At the r2SCAN's bands with HSE06's correction to the gap (with spin-orbit coupling) level, AgCuCdSiTe$_4$ [I$\bar{4}$] (temperature: 600, carriers: electrons, doping: 19) shows a calculated band gap with SOC of 0.95 eV.
According to r2SCAN's bands with HSE06's correction to the gap (with spin-orbit coupling), AlGeTe3 [P-31m] (temperature: 600, carriers: electrons, doping: 19) has a calculated band gap with SOC of 1.43 eV.
At the HSE06 level, Ba$_7$SrTi$_8$O$_{24}$ [I4mm] shows a calculated band gap with SOC of 3.37 eV, a crystallographic density D$_x$ of 5.90 g/cm3 and a decomposition energy (negative if stable) of 4 meV/atom.
At the r2SCAN's bands with HSE06's correction to the gap (with spin-orbit coupling) level, BaMg$_2$O$_3$ [Immm] (temperature: 900, carriers: electrons, doping: 19) shows a calculated band gap with SOC of 4.71 eV.
At the HSE06 level, Zn8Te7Se [P-42m] shows a calculated band gap with SOC of 1.92 eV.
At the r2SCAN's bands with HSE06's correction to the gap (with spin-orbit coupling) level, Zn2Ge2AsP3 [C2] (temperature: 300, carriers: electrons, doping: 19) shows a calculated band gap with SOC of 1.77 eV.
According to r2SCAN's bands with HSE06's correction to the gap (with spin-orbit coupling), ZrNbO4F [P2221] (temperature: 300, carriers: electrons, doping: 19) has a calculated band gap with SOC of 4.80 eV.
According to HSE06, Y9Sc2Ga3S21 [R3] has a calculated band gap with SOC of 2.97 eV, a crystallographic density D$_x$ of 3.93 g/cm3 and a decomposition energy (negative if stable) of 21 meV/atom.